Simulation summary

## fluorinated α-Al2O3(0001), with 10.2 F per nm², reaction Al(NH3)2* + 3 F* → Al vacancy + AlF3(NH3)2(g) at a top Al atom (originally bonded to 3 F and 3 O), in a rebuilt form of the surface, 1.37 nm² cell
ωB97M-V//r²SCAN+rVV10 results
remark: not checked against measurements; a state may be metastable; the starting site has a lower form; the surface has many rebuilt forms, and lower ones may exist
energy required for desorption of the etch product: 5.11 eV

## fluorinated β-Ga2O3(010), with 11.6 F per nm², reaction Ga(NMe2)3* → Ga vacancy + Ga(NMe2)3(g) at a top Ga atom (originally bonded to 3 F and 2 O), 1.37 nm² cell
HSE06-D3(BJ)//r²SCAN+rVV10 results
remark: not checked against measurements; a state may be metastable; the surface is metastable, as it has a lower form
energy required for desorption of the etch product: 5.31 eV

## F-terminated m-HfO2(-111) (18.3 F nm⁻²), reaction HfBr* + 3 F* → Hf vacancy + HfF3Br(g) at a top Hf atom (originally bonded to already come out onto the surface, 6.3 Å from its site, and has 6 F), reconstructed surface, 1.31 nm² cell
rev-vdW-DF2//r²SCAN+rVV10 results
remark: not checked against measurements; the surface has many rebuilt forms, and lower ones may exist; the surface is metastable, as it has a lower form
energy required for desorption of the etch product: 2.46 eV

## ZnF2(110), reaction Zn(PMe3)* + 2 F* → Zn vacancy + ZnF2(PMe3)(g) at a top Zn atom (originally bonded to 5 F), 1.65 nm² cell
r²SCAN+rVV10 results
remark: not checked against measurements
energy required for desorption of the etch product: 4.89 eV